Computed values

a-InGaZnO$_4$ at a low density of 5.53 g/cm³, Ga atom (bonded to 4 O; 3.19 Å from the defect) at interstitial H (charge +1; as a hydroxyl; nearest metals Zn at 2.3 Å, Ga at 2.4 Å, Zn at 2.8 Å, Zn at 2.9 Å and Zn at 3.1 Å); r2SCAN (remark: not checked against measurements; a learned potential made the glass; without the cell's charged background, about 0.2 eV higher per unit of positive charge; with the core hole its sign may differ); initial-state Ga 1s binding-energy shift (relative to its element's mean in the defect-free film) 0.12 eV; initial-state Ga 1s binding-energy shift (relative to the same atom without the defect) 0.11 eV